Simulation summary

A Ga atom (bonded to 4 O; 3.98 Å from the defect) at interstitial H (charge -1; as H on metal; nearest metals Ga at 1.6 Å, Zn at 1.8 Å, Ga at 2.9 Å, Ga at 3.2 Å and In at 3.4 Å) in amorphous mixed oxide of indium, gallium and zinc in the atomic proportions 3:2:1 was studied in LAK on r2SCAN geometries (remark: such values missed their lab check; a learned potential made the glass; usually not the lowest form at this charge), where its ⁷¹Ga quadrupolar coupling constant C_Q equals 6.2 MHz.
Within rev-vdW-DF2, a layer of atomic H on the Si-terminated MnP-type RhSi(011) surface (b<a<c, H areal density 10.1 nm⁻²) (remark: this method missed its lab check on pure metals) is found to have an average H binding energy per atom relative to gas-phase ½ H2, negative when exothermic of -0.33 eV.